Crystal	Symmetry	Theory	Long-time d-shell moment in the paramagnet (maximum over sites) [Bohr magnetons]	max. d-shell μ$_{inst}$ [Bohr magnetons]	Quasiparticle mass enhancement factor m*/m$_{b}$
hexagonal Cu$_{3}$Nb$_{4}$	P6/mmm	PBEsol+DMFT	0.129	1.775	1.109